Computed values

a search for hops corrected in HSE06 (with a learned potential, which alone relaxed some or all structures) predicts that LaTaN3 [P21/c] (remark: here with no correction for the supercell's size) has a copper interstitial migration energy along the most favorable pathway (HSE06) of 1.193 eV.

a search for hops corrected in HSE06 (with a learned potential, which alone relaxed some or all structures) gives cubic ZrBaO3 a copper interstitial migration energy along the most favorable pathway (HSE06) of 1.315 eV.